DFT results

magnesium molybdate (I41/amd); r2SCAN; effective hole mass parallel to the ab plane 5.4 m_0; hole eff. mass (c direction) 2.7 m_0
SnMgBaAs2 (Cmc21); r²SCAN+rVV10; hole eff. mass (c direction) 0.48 m_0; effective mass of holes in the b direction 0.58 m_0; hole effective mass along a 0.79 m_0